First-principles data

We ran r²SCAN on CdTeF6 (R-3, no. 148) and found that its electrons per atom (filled shells, Cd 4d) is 9.9, its band centre from the valence band top (filled shells, Cd 4d) is -6.56 eV, its electrons per atom (filled shells, Te 5s) is 1.8, its band centre from the valence band top (filled shells, Te 5s) is -8.01 eV, its electrons per atom (filled shells, Te 5p) is 1.3 and its band centre from the valence band top (filled shells, Te 5p) is -6.18 eV. We ran r2SCAN+rVV10 on C18H24MgN2O10 (P-1, no. 2) and found that its distance to the next valence band is 0.27 eV.